When Ga3InSe4 (Cm) (under biaxial strain of +0.8% in the (100) plane) is calculated with GLLB-SC, the harmonic mean of the directional hole effective masses is 0.269 m_0.
We ran revPBE on tetragonal ZrO2 (under biaxial strain of -1.2% in the (110) plane) (remark: doubtful) and found that its harmonic mean of the directional hole effective masses is 1.630 m_0.
When YGaN2 (R-3m) (on the lattice of ScGaN2) is calculated with optB88-vdW, the harmonic mean of the directional hole effective masses is 0.674 m_0.
When TaScO4 (P-4m2) is calculated with DFT-PBEsol, the harmonic mean of the directional hole effective masses is 1.201 m_0.
We ran DFT (LDA) on Al4PAs2Sb (Pm) (under uniaxial strain of +0.8% in the [001] direction) (remark: doubtful) and found that its harmonic mean of the directional hole effective masses is 0.364 m_0.
When YYbH2O4 (Pm) (lattice fixed to that of LaYH2O4) is calculated with DFT-PBEsol (remark: doubtful), the harmonic mean of the directional hole effective masses is 1.534 m_0.
We ran DFT-PBEsol on Ga5AlN6 (R3) (+0.5% uniaxial strain along [0001]) and found that its harmonic mean of the directional hole effective masses is 0.533 m_0, its energy difference ΔE with respect to the unstrained lattice is 0.285 meV atom⁻¹ and its stress along the uniaxial loading direction (positive for tension) is 1.724 GPa.
We ran DFT-PBEsol on HgCdCe2O6 (R32) (under biaxial strain of +2.4% in the (11-20) plane) (remark: doubtful) and found that its harmonic mean of the directional hole effective masses is 2.713 m_0.
We ran DFT (LDA) on PbGe5 (P21) (remark: doubtful: the gap is so narrow that the bands may be inverted) and found that its harmonic mean of the directional hole effective masses is 0.307 m_0.
When InSc4YN6 (C2/m) (under biaxial strain of +2.4% in the (001) plane) is calculated with LAK, the harmonic mean of the directional hole effective masses is 0.508 m_0.
When Zr2AlLiO6 (Pmm2) is calculated with LAK (remark: doubtful), the harmonic mean of the directional hole effective masses is 1.922 m_0.
We ran DFT-PBE on GaAlYLaO6 (R3) (under biaxial strain of +3% in the (0001) plane) and found that its harmonic mean of the directional hole effective masses is 1.074 m_0, its energy difference ΔE with respect to the unstrained lattice is 23.26 meV atom⁻¹ and its average in-plane normal stress (+ tensile, − compressive) is 10.76 GPa.